crystal & space group & case & theory & substitutional energy [eV] \\
\hline
SnGe$_4$Si & Pm & $\mathrm{In_{Sn}}$ center (next to 3 Ge and 1 Si), on 1 of 4 sublattice sites & PET-MAD-S 1.6 (machine-learned potential) & 0.10 \\